DFT results

Compound  Theory  Remark  Result
the reaction SiH3Cl* → SiH2Cl* + H* on Mo(110)  harmonic transition-state theory on r2SCAN+rVV10//rev-vdW-DF2  the same calculation in rev-vdW-DF2 missed its lab check on barriers; it probably has a faster way to split; no saddle, as the path falls straight to the products  200 °C forward rate constant, log10(k/s⁻¹) 11.8; 300 °C forward rate constant, log10(k/s⁻¹) 12.0; 400 °C forward rate constant, log10(k/s⁻¹) 12.1; log₁₀(k_−1/s⁻¹), reverse step, per site with θ = 1 for each reacting adsorbate, T = 300 °C 7.6; common logarithm of the reaction probability per molecule striking the surface from the gas at 300 °C 0.0
the reaction CH3CH2I* → CH3CHI* + H* on Ru(0001)  harmonic transition-state theory on RPBE//rev-vdW-DF2  only an estimate, as no saddle converged; further bonds break past the saddle  200 °C forward rate constant, log10(k/s⁻¹) -4.0; 300 °C forward rate constant, log10(k/s⁻¹) -1.1; 400 °C forward rate constant, log10(k/s⁻¹) 1.0; common logarithm of the reaction probability per molecule striking the surface from the gas at 300 °C -13.7
the reaction SiCl3F* → SiCl3* + F* on Si-terminated C49-TiSi2(021) (axes a < c < b)  harmonic transition-state theory on r2SCAN+rVV10//rev-vdW-DF2  the same calculation in rev-vdW-DF2 missed its lab check on barriers; DFT didn't follow the whole path  200 °C forward rate constant, log10(k/s⁻¹) 6.1; 300 °C forward rate constant, log10(k/s⁻¹) 7.1; 400 °C forward rate constant, log10(k/s⁻¹) 7.9; log₁₀(k_−1/s⁻¹), reverse step, per site with θ = 1 for each reacting adsorbate, T = 300 °C 1.7; common logarithm of the reaction probability per molecule striking the surface from the gas at 300 °C -6.3
Cl atom transfer from adsorbed SiCl3CH3 to the Si-terminated NbSi2(10-12) surface, leaving SiCl2CH3*  harmonic transition-state theory on optB88-vdW//rev-vdW-DF2  the same calculation in rev-vdW-DF2 missed its lab check on barriers  200 °C forward rate constant, log10(k/s⁻¹) 6.1; 300 °C forward rate constant, log10(k/s⁻¹) 7.2; 400 °C forward rate constant, log10(k/s⁻¹) 7.9; log₁₀(k_−1/s⁻¹), reverse step, per site with θ = 1 for each reacting adsorbate, T = 300 °C 0.1; common logarithm of the reaction probability per molecule striking the surface from the gas at 300 °C -4.6